* atomic N adsorbed on zinc-blende ZnS(110), with one H2S for each top Zn, a third of them split into SH and H, coverage 0.82 per nm²: r2SCAN+rVV10 (remark: the surface is metastable, as it has a lower form; at best metastable, as a reacted form is lower in r2SCAN+rVV10) shortest bond from adsorbate N to surface Zn 2.02 Å, shortest bond from adsorbate N to surface S 1.61 Å